{"compound": "nickel silicide (Ni4Si)", "space_group": "I4/m", "method": "r2SCAN", "real relative permittivity (n² − k²) at 633 nm": -10, "imaginary part of the relative permittivity at 633 nm": 18}